Simulation summary

LDA run on hexagonal WO₃ in P6/mmm, at p = 8 GPa (remark: doubtful: it includes the strain energy of another functional's geometry) finished: H − H(P4/ncc) = 119.3 meV/atom